Calculated properties

1. TiMnFePt (F-43m): PBEsol formation energy -0.37 eV per atom